DFT results

At the r2SCAN on HSE06 geometries level, the Mg_Hf–Ta_Hf center in monoclinic HfO2 (charge -2, spin 1/2, about C1 symmetry, nucleus: Hf with 7 O at 2.06 to 2.24 Å, 3.44 Å from the atom with the most spin) (remark: hardly checked against measurements for such a metal; the isotropic part lacks core polarization) shows an A_iso(¹⁷⁷Hf) of 10.3 MHz and a ¹⁷⁷Hf dipolar HFC A_dip (A∥ = A_iso + 2A_dip) of 0.50 MHz.